Computed values

bare Ag(111), ordered monolayer of the thiol C6H5F9S (R-SH → RS* + ½ H2, R = 1H,1H,2H,2H-perfluorohexyl), 3.47 molecules per nm², 1 per cell by BEEF-vdW on rev-vdW-DF2 geometries (remark: this kind of calculation missed its lab check; without the metal adatoms that real thiolates bind; such changes were mostly too negative) → coating-induced work function change 1.18 eV
hydroxylated monoclinic HfO2(-111), with 2.3 terminal OH and 2.3 bridging OH per nm², surface O atom (bonded to H and 2 Hf; 0.3 Å below the adsorbate-free surface's top heavy atom) beside intact adsorbed SF6, coverage 0.76 per nm² by HSE06 ΔSCF on r²SCAN+rVV10 geometries (remark: its lab check passed, but had no case like this) → BE(O 1s) relative to E_vac of the surface prior to adsorption (single-line experimental calibration) 536.30 eV, O 1s core-level shift with respect to the substrate line 1.11 eV
one nitrogen atom introduced into the amorphous Ti₃₇Al₂₇C₃₆ structure, in one cell, at the highest saddle of the easiest endless path, with nearby atoms Al 1.81, Al 1.85, Al 1.93, Ti 2.41 Å away, without zero-point energy by PBEsol on rescaled r²SCAN geometries (remark: not checked against measurements; for H in metallic glasses such barriers are mostly above the measured ones; a learned potential made the glass) → per-atom permeation barrier relative to gaseous N₂ -0.59 eV, diffusion barrier 1.12 eV
SiO adsorbed on Si-terminated NiSi2(111) by RPBE//rev-vdW-DF2 (remark: the same calculation in rev-vdW-DF2 missed its lab check) → adsorption energy, with more negative values meaning stronger binding -2.12 eV, E_form (ref. H₂O(g), SiH₄(g), H₂(g)) -0.76 eV
dissociation of adsorbed N₂H₄ into 2 adsorbed NH₂ on Rh(111) by harmonic transition-state theory on RPBE//rev-vdW-DF2 → log10 k_fwd (s⁻¹) at 200 °C 10.4, log10 k_fwd (s⁻¹) at 300 °C 10.9, log10 k_fwd (s⁻¹) at 400 °C 11.2, log10 of the backward rate constant in site⁻¹ s⁻¹ at 300 °C and unit coverages -0.5, log10 of the reactive sticking probability at 300 °C -1.4
monolayer of WS₂ atop a polar Al₂Se₃ monolayer isostructural with α-In₂Se₃, 30°-twisted 2×2-on-√3×√3 heterostructure, misfit strain in the polar layer, its tetrahedral side in contact, its dipole directed toward WS₂ by r²SCAN+rVV10 (remark: not checked against measurements) → interlayer binding energy E_b 15.21 meV/Å², spacing of the atomic planes bounding the van der Waals gap 3.500 Å, ΔV (vacuum above minus vacuum below) 1.922 V, electron transfer to WS₂ from the polar layer 2.26 ×10¹² cm⁻²
amorphous ternary oxide containing indium and gallium in a mole ratio of 1 to 2, O atom (neighbours Ga at 1.89 Å (which has 5 O), In at 2.07 Å (5 O), In at 2.19 Å (5 O); 2.36 Å from the defect) at an O vacancy (charge +1; the missing O was bonded to 1 In and 2 Ga; nearest metals Ga at 1.8 Å, Ga at 1.9 Å, In at 2.0 Å, Ga at 3.0 Å and Ga at 3.3 Å) by LAK on r²SCAN geometries (remark: a learned potential made the glass; this form is never the stable one in HSE06) → s-channel spin population in the atom's projector augmented-wave sphere 0.009 electrons, α minus β p-electron population in the atom's PAW sphere 0.060 electrons
amorphous In-Ga-Zn oxide (In:Ga:Zn = 3:1:2), O atom (bonded to 3 In and 1 Ga; 2.16 Å from the defect) at an O vacancy holding one H (charge +1; as H on metal; the missing O was bonded to 4 In; nearest metals In at 2.0 Å, In at 2.3 Å, In at 2.4 Å, In at 2.4 Å and In at 3.4 Å) by HSE06 on r²SCAN geometries (remark: such values missed their lab check; a learned potential made the glass; the structure isn't a minimum in HSE06; includes a lasting rearrangement of the glass) → electric quadrupole coupling constant C_Q of the O-17 nucleus 2.82 MHz